{"compound": "V-Nb-Co compound VNbCo6", "space_group": "P-6m2", "system": "in the unit cell of VCrCo6", "method": "HISS", "calculated band gap Eg [eV]": 0.00}
{"compound": "Ba-Zn-In compound BaZnIn", "space_group": "P-6m2", "method": "MS-PBEl", "calculated band gap Eg [eV]": 0.00}
{"compound": "Ni3PdTi2HfP4", "space_group": "Pm", "method": "PBEsol+DMFT", "calculated band gap Eg [eV]": 0.00}
{"compound": "C4H5N3O2", "space_group": "P1", "system": "external pressure of 8 GPa", "method": "EV93", "calculated band gap Eg [eV]": 1.95}
{"compound": "BeCu2SnSe4", "space_group": "Ama2", "method": "mTASK", "calculated band gap Eg [eV]": 0.00}
{"compound": "iron bismuth oxide FeBiO4", "space_group": "I41/a", "system": "external pressure of 3 GPa", "method": "GGA-PBEsol", "calculated band gap Eg [eV]": 0.00}
{"compound": "ordered Ta0.5Nb0.5Rh3", "space_group": "P4/mmm", "system": "under biaxial strain of -3% in the (001) plane", "method": "HSE06 hybrid DFT", "calculated band gap Eg [eV]": 0.00}
{"compound": "PdNi5", "space_group": "C2/m", "system": "spins alternating (010) planes", "method": "SOGGA", "calculated band gap Eg [eV]": 0.00}
{"compound": "Mn-Pt compound Mn3Pt5", "space_group": "P4/mmm", "method": "r2SCAN+rVV10", "remark": "not the ground state", "calculated band gap Eg [eV]": 0.00}
{"compound": "uranium tungsten nitride UWN4", "space_group": "P4/mmm", "system": "under biaxial strain of +0.5% in the (001) plane", "method": "WC", "calculated band gap Eg [eV]": 0.00}
{"compound": "FePt4Pd4", "space_group": "I4/mmm", "method": "r2SCAN meta-GGA", "calculated band gap Eg [eV]": 0.00}
{"compound": "ordered Ti0.25Zr0.75S0.25Se1.75", "space_group": "P3m1", "method": "HSEsol", "calculated band gap Eg [eV]": 0.63}
{"compound": "CuInHf2O6", "space_group": "R3", "method": "WC", "calculated band gap Eg [eV]": 1.02}
{"compound": "Ti2Si2O7", "space_group": "C2/m", "system": "on the lattice of Sc2Si2O7", "method": "MVS", "remark": "doubtful: so small a gap may close between the k-points", "calculated band gap Eg [eV]": 0.08}
{"compound": "Nb11W", "space_group": "Immm", "system": "-0.75% uniaxial strain along [010]", "method": "HSE06 hybrid DFT", "calculated band gap Eg [eV]": 0.00}
{"compound": "Pd5AuSb3", "space_group": "P63/mcm", "system": "at 2.5 GPa", "method": "r2SCAN meta-GGA", "calculated band gap Eg [eV]": 0.00}